Simulation summary

HfO2 in Pca21, F on O's site next to Y on Hf's site, charge -1, spin 1/2, on the O site with 3 Hf at a mean 2.10 Å, about C1 symmetry, nucleus: Hf with 7 O at 2.04 to 2.27 Å, 5.75 Å from the atom with the most spin
functional: DD-PBE0 on HSE06 geometries
remark: hardly checked against measurements for such a metal; this charge is never the stable one; the electron may be partly the host's own; the orbital term is left out, and may be large; the isotropic part lacks core polarization
¹⁷⁷Hf Fermi contact hyperfine interaction: 15.0 MHz
¹⁷⁷Hf anisotropic hyperfine parameter b (A∥ = a + 2b): 0.41 MHz